PET-OMat-S (machine-learned potential) gives intermetallic ReFe (Pmma) a Hill shear modulus of 104.4 GPa, a VRH-averaged elastic modulus E of 277.7 GPa, a polycrystalline Poisson's ratio ν (Hill average) of 0.330, a longitudinal sound velocity v_l (polycrystalline) of 5.098 km s⁻¹, a transverse wave speed c_T in a polycrystalline solid of 2.569 km s⁻¹ and a θ_D from elastic constants of 367.6 K.
optB88-vdW predicts that 1T-hafnium disulfide (P-3m1) has a Hill shear modulus of 27.25 GPa, a VRH-averaged elastic modulus E of 66.91 GPa, a single-crystal elastic constant C11 of 147.7 GPa, a single-crystal elastic constant C12 of 28.46 GPa and a single-crystal elastic constant C13 of 10.75 GPa.
PET-OMat-S (machine-learned potential) gives intermetallic NbNi2Al (P4/mmm) (cell parameters taken from NbPd2Al) a Hill shear modulus of 50.05 GPa, a VRH-averaged elastic modulus E of 125.1 GPa, a single-crystal elastic constant C11 of 154.4 GPa, a single-crystal elastic constant C12 of 60.05 GPa, a single-crystal elastic constant C13 of 55.92 GPa and a single-crystal elastic constant C33 of 108.6 GPa.
PET-MAD-S 1.6 (machine-learned potential) gives SrPdCu4 (P-6m2) a Hill shear modulus of 37.53 GPa, a VRH-averaged elastic modulus E of 97.68 GPa, a single-crystal elastic constant C11 of 114.6 GPa, a single-crystal elastic constant C12 of 54.67 GPa, a single-crystal elastic constant C13 of 61.33 GPa and a single-crystal elastic constant C33 of 168.2 GPa.